DFT results

[r2SCAN+rVV10] Sr1.5Ca0.5N (space group R-3m, rhombohedral), random solid solution: mixing energy = 6.9 meV/atom, interaction parameter = 0.055 eV per shared site, density = 3.28 g/cm³, volume above Vegard's law = 0.4 %
[r²SCAN] lanthanum disulfide (LaS2) (space group Pnma, orthorhombic), neutral S vacancy defect, S-rich growth conditions, 4c site at fractional coordinates (0.1, 0.25, 0.66): formation energy = 0.97 eV
[r2SCAN with HSE06 band edges] ordered ZnSe0.25S0.75 (space group R3m, rhombohedral), S-on-Zn antisite defect, 3a position with (x, y, z) = (0, 0, 0.5) (remark: further charges may be stable): unpaired electrons (charge +1) = 1, unpaired electrons (charge 0) = 0.00, unpaired electrons (charge -1) = 1, unpaired electrons (charge -2) = 0.00
[r²SCAN] ScNbIr2Sb2 (space group Pmn21), (001) surface, ending in half a plane of Ir over Ir and NbSb and, on the other side, ending in half a plane of Ir over ScSb: mean surface energy = 1.94 J/m², mean tensile surface stress averaged over directions = 1.1 N/m
[HSE06] fluorite-type cobalt fluoride, (110) facet, CoF2-terminated, with CoF2 beneath, from the bulk band edges: ionization energy = 7.39 eV
[HSE06] IGZO (InGaZnO4) (space group P2/m, monoclinic), W-vacancy pair (W_In–v_Ga), ordered alloy structure (remark: W_In–v_Ga can rearrange into a lower defect): net spin moment (charge +2) = 2 μB, net spin moment (charge +1) = 1 μB, net spin moment (charge -1) = 1 μB
[r2SCAN+rVV10 with HSE06 band edges] AgInGeTe4 (space group I-4, tetragonal), In vacancy defect (remark: further charges may be stable): zero phonon line (hole capture at charge -2) = 0.94 eV, relaxation energy (hole capture at charge -2) = 0.39 eV, mean phonon energy (hole capture at charge -2) = 6 meV, lower bound on the Huang Rhys factor (hole capture at charge -2) = 67.4, classical barrier to nonradiative capture (hole capture at charge -2) = 0.19 eV, emission peak if radiative (hole capture at charge -2) = 0.55 eV
[r2SCAN+rVV10] K3PaSn2S6 (space group C2/m), self-trapped electron: trapping energy = 0.40 eV, level below conduction band = 0.82 eV, distortion energy = 0.42 eV